First-principles data

[DFT-PBE] Ni2AsBi in P-6m2, +1.5% biaxial strain in the (0001) plane: calculated band gap = 0.00 eV
[HSE06@PBE] N8Si5Zr in #166: calculated band gap = 3.06 eV
[r2SCAN+rVV10] Ba2O6PbZr in #225, -1% biaxial strain in the (001) plane (remark: doubtful): directional harmonic mean hole mass ⟨1/mh*⟩⁻¹ = 1.252 m_e
[PBE+D3(BJ)] STeW in #187, -2.4% biaxial strain in the (0001) plane: elastic strain energy = 19.03 meV atom⁻¹, average of the two in-plane principal stresses (tension taken as positive) = -6.314 GPa
[r2SCAN+rVV10] W3Mo2CrN6 in C2/m, +2.4% biaxial strain in the (001) plane, other dimensions held: magnetization M = 0.21 μB per atom
[DFT-PBEsol] AgAuBa2P2 in #187 (remark: doubtful): electronic density of states near the Fermi level (within about 0.2 eV) = 0.073 states/eV per atom
[DFT (LDA)] GaInS2, two-dimensional structure, -1.5% uniaxial strain in its plane, at right angles to a shortest lattice vector: calculated lowest direct band-gap energy E_dir = 2.017 eV
[DFT-PBE] Ge3In2Li2O12Si in #1: electron effective mass m* = 0.37 m_e
[DFT (LDA)] Ge2Ta in #139, +2% uniaxial strain along [100]: electronic density of states near the Fermi level (within about 0.2 eV) = 0.266 states/eV per atom, ⟨vF⟩ = 7.990 10⁵ m/s, elastic strain energy = 4.044 meV atom⁻¹, uniaxial stress σ (positive in tension) = 4.064 GPa
[DFT-PBE] GePt4Si3 in #160 (remark: doubtful: it includes the strain energy of another functional's geometry): E_form = -0.44 eV/atom
[DFT-r2SCAN] AlInSb2 in #115: electron effective mass m* = 0.06 m_e
[DFT-PBEsol] HfNiSi2 in Pmm2: unit cell dimension a = 3.724 Å, b-axis lattice constant = 12.76 Å, lattice parameter c = 4.875 Å, mass density = 8.412 g/cm^3, mean nearest-neighbour distance = 2.432 Å